{"formula": "tetragonal tantalum dioxide (100)/hexagonal niobium nitride (10-10) interface", "xc": "r2SCAN+rVV10", "interface separation energy [J m-2]": 2.43, "shortest nearest-neighbor distance across the interface [Å]": 2.04, "contact potential [eV]": -1.41}
{"formula": "YInxLu1−xO3 (x = 0.25)/strontium titanate heterojunction, strained to KTaO3 (001)", "xc": "a dielectric-dependent hybrid + spin-orbit coupling", "remark": "this method failed a lab check: barrier for electrons", "band offset CBM(SrTiO3) − CBM(YIn0.25Lu0.75O3) [eV]": -2.443}
{"formula": "tetragonal diplatinum silicide (101)/orthorhombic yttrium fluoride (101) interface", "xc": "r2SCAN+rVV10", "remark": "this method failed a lab check: work of separation", "interface separation energy [J m-2]": 0.45}
{"formula": "interface between nickel (111) and osmium dioxide (110)", "xc": "r2SCAN+rVV10", "work of interfacial separation per unit area [J m-2]": 2.41, "adhesion energy W_ad (capped at twice the metal's surface energy) [J m-2]": 2.41, "contact angle θ [°]": 91, "interfacial spacing d [Å]": 1.39}
{"formula": "hexagonal vanadium aluminum carbide (0001)/hexagonal ScAl3C3 (0001) interface", "xc": "r2SCAN+rVV10", "shortest nearest-neighbor distance across the interface [Å]": 2.74, "interface dipole [eV]": 2.51}
{"formula": "dinickel silicide/beryllium telluride (001) stack", "xc": "DFT (r2SCAN)", "interface energy [J m-2]": 1.72}
{"formula": "HfPt/a-SiO2 interface", "xc": "DFT (r2SCAN)", "remark": "a learned potential made the glass", "effective gate work function φ_m,eff [eV]": 4.003, "workfunction of the detached gate metal [eV]": 3.719}
{"formula": "thortveitite-type indium disilicate (010)/tetragonal HgCdTe2 (100) [zincblende (110)] interface", "xc": "r2SCAN+rVV10", "interface separation energy [J m-2]": 1.10, "shortest nearest-neighbor distance across the interface [Å]": 2.21, "interface dipole [eV]": -0.20}
{"formula": "interface between iron (110) and titanium nitride (110)", "xc": "r2SCAN+rVV10", "work of interfacial separation per unit area [J m-2]": 3.73, "adhesion energy W_ad (capped at twice the metal's surface energy) [J m-2]": 3.73, "contact angle θ [°]": 72, "interfacial spacing d [Å]": 1.96}
{"formula": "crystalline Ti3TaC4/a-HfSiO4 interface, with 2 O/nm² at the interface", "xc": "DFT (r2SCAN)", "remark": "a learned potential made the glass; this method failed its lab check", "effective gate work function φ_m,eff [eV]": 3.918}
{"formula": "TiGe2 on CdS(0001)", "xc": "r2SCAN with HSE06 band edges", "remark": "this method failed a lab check: a barrier's change between two contacts on one III–V crystal; this method failed a lab check: a barrier's change between two nitrides or other such compounds on Si or Ge", "barrier height Φ_Bn [eV]": -0.11, "barrier height Φ_Bp [eV]": 2.28}
{"formula": "1L h-BN in contact with chromium (110)", "xc": "r2SCAN+rVV10 with HSE06 band edges", "barrier height Φ_Bn [eV]": 1.904, "barrier height Φ_Bp [eV]": 3.717}
{"formula": "interface between magnesium (0001) and N-terminated ditantalum nitride (−12−11)", "xc": "r2SCAN+rVV10", "work of interfacial separation per unit area [J m-2]": 2.40, "adhesion energy W_ad (capped at twice the metal's surface energy) [J m-2]": 1.33, "contact angle θ [°]": 0, "interfacial spacing d [Å]": 1.22}
{"formula": "calcium stannate/KxAg1−xTaO3 (x = 0.5) heterojunction, strained to KTa0.25Nb0.75O3 (001)", "xc": "a dielectric-dependent hybrid + spin-orbit coupling", "remark": "this method failed a lab check: barrier for electrons", "band offset CBM(K0.5Ag0.5TaO3) − CBM(CaSnO3) [eV]": -0.365}
{"formula": "1L zirconium diselenide in contact with zinc (0001)", "xc": "r2SCAN+rVV10 with HSE06 band edges", "remark": "this method failed a lab check: a barrier's change between two contacts, against spectra", "barrier height Φ_Bn [eV]": 0.237, "barrier height Φ_Bp [eV]": 0.806}
{"formula": "Pm-3m ErMg(111) on Pnnm OsAs2(010)", "xc": "r2SCAN+rVV10 with HSE06 band edges", "remark": "this method failed a lab check: a barrier's change between two metals on one substrate; 4f levels left out", "barrier height Φ_Bn [eV]": 0.31, "barrier height Φ_Bp [eV]": 0.94}